Computed values

| compound | symmetry | system | method | theoretical gap between filled and empty levels [eV] |
|---|---|---|---|---|
| InAl4N2P3 | R3m | As substituting for P (site 2 of 3), 4.76% As | PBEsol | 0.000 |
| AlGaAsSb | P3m1 | - | HSE06 | 0.454 |